Computed values

[PET-MAD-S 1.6 (machine-learned potential)] rhombohedral Al1 Au1 N2 (space group R3m, #160): volume = 12.5 Å³/atom
[vdW-DF-C09] rhombohedral O6 Pb1 Ti2 Zr1 (space group R32, #155): density of states within about 0.2 eV of the Fermi level = 0.538 states/eV per atom, spin polarisation near the Fermi level = 41.94 %, largest spin moment on one atom = 0.590 μB